Crystal	Space group	System	measured	Theory	Remark	Result
CaHfB2O6	#148	-	-	r²SCAN, Reuss's bound at 300 K	-	Reuss bulk modulus at 300 K by r2SCAN 112.8 GPa
NiGe	#189	-	-	r2SCAN meta-GGA	-	shear modulus 61 GPa; Young's modulus 161 GPa
PbPtZr	#216	-	-	r2SCAN meta-GGA	-	density 12.14 g/cm³; energy above competing phases -80 meV/atom; cohesive energy 5.61 eV/atom
Mg3Sc9O2	#164	(01-11) slab	-	r2SCAN meta-GGA	-	surface energy 1.28 J/m2
Al11O15N	#1	-	-	HSE06 hybrid DFT	-	energy of formation -2.98 eV/atom
NbSmO4	#15	-	-	r2SCAN meta-GGA	-	density 6.57 g/cm³; energy above competing phases -125 meV/atom
AlBe2Si3O5N3	#6	-	-	r2SCAN meta-GGA	-	density 3.03 g/cm³; energy above competing phases 84 meV/atom; cohesive energy 6.18 eV/atom
Ta10Sb5As2Te	#6	-	-	r²SCAN+rVV10	-	shear modulus 68 GPa; Young's modulus 173 GPa
GaZnGeN3	#20	temperature: 300	-	r2SCAN meta-GGA	-	lattice thermal conductivity along c at 300 K by the Boltzmann equation in r2SCAN 78.05 W/(m K)
NaCaSnCl5	P1	-	-	r²SCAN+rVV10	-	calculated least direct gap 3.03 eV
FeOF	#31	-	-	r2SCAN meta-GGA	-	net moment 0.00 μB/atom
AlTaHf2	#63	(010) slab	-	r2SCAN meta-GGA	-	work function 4.72 eV
Pt4Cu2SiB2S10	#17	-	-	Boltzmann equation in r²SCAN	-	share of the lattice thermal conductivity that is tunnelling between modes at 300 K by the Boltzmann equation in r2SCAN 1.86 %; ratio of the lattice thermal conductivity in r2SCAN at 300 K in the best direction to that in the worst 3.1; lattice thermal conductivity in r2SCAN at 300 K in the worst direction 5.89 W/(m K); mean width of the phonons, as a share of their frequency, in r2SCAN at 300 K 0.9 %; mean lattice thermal conductivity at 300 K by the Boltzmann equation in r2SCAN 14.27 W/(m K)
InTi2N MAX phase	-	-	density = 6.54 g/cm³ (hexagonal, X-ray density)	DFT (PBEsol)	-	density 6.66 g/cm³; energy above competing phases -72 meV/atom; states at Fermi level 0.58 per eV per atom
Pd2Rb4PoSe2S	#51	-	-	HSE06 hybrid DFT	-	calculated least direct gap 2.08 eV
BeCl2	#217	-	-	PBE0	without LO-TO splitting	top optical phonon 623 cm-1
Ba4InO	Cmcm	-	-	optB86b-vdW	-	energy of formation -1.07 eV/atom
InAs	#55	temperature: 300, grain: 50	InAs (zincblende, F-43m): thermal conductivity = 26 W/(m K) (298 K)	r²SCAN+rVV10	-	lattice thermal conductivity along c at 300 K by the Boltzmann equation in r2SCAN 11.79 W/(m K); share of the lattice thermal conductivity in r2SCAN with dispersion forces at 300 K that is left in grains of 50 nm 36 %
SnGaAgSiP4	#82	(102) slab	-	r2SCAN meta-GGA	-	surface energy 0.82 J/m2
RuTcY	#63	-	-	r2SCAN meta-GGA	-	energy of formation -0.29 eV/atom
Tm4Ba3O9	#155	-	-	HSE06, of the electrons alone, at long wavelengths	-	birefringence 0.026; refractive index 1.922
PdAg2O3	#185	(10-10) slab	-	r2SCAN meta-GGA	may be polar	surface energy 0.76 J/m2
Al2ZnSiN4	#111	-	-	r2SCAN meta-GGA	-	energy of formation -1.24 eV/atom
Tc4VSi3	#140	(001) slab	-	r2SCAN meta-GGA	-	surface energy 2.33 J/m2
Ga2Co4MnZr	#166	-	-	r2SCAN meta-GGA	-	shear modulus 82 GPa; Young's modulus 213 GPa
MoAlO4	#12	-	-	r²SCAN, Reuss's bound at 300 K	-	Reuss bulk modulus at 300 K by r2SCAN 246.1 GPa
Nd2Co3Al9	Cmcm	-	-	r2SCAN meta-GGA	-	volume 16.1 Å³/atom
La2Si2O7	#12	-	-	HSE06 hybrid DFT	-	calculated least direct gap 6.30 eV; calculated band gap with spin-orbit coupling 6.22 eV
α-KrF2	I4/mmm	-	-	rev-vdW-DF2	-	volume 19.0 Å³/atom
KAlSb4	Pnma	temperature: 600, bands: hse06, carriers: electrons, doping: 19	-	perturbation theory (r²SCAN)	-	electronic permittivity, as AMSET was given it 11.2
Nb6AlSn	Pm-3	(201) surface	-	DFT (PBEsol)	-	surface energy 2.18 J/m2
ilmenite TiNiO3	#148	(10-14) slab	-	r2SCAN meta-GGA	-	surface energy 1.10 J/m2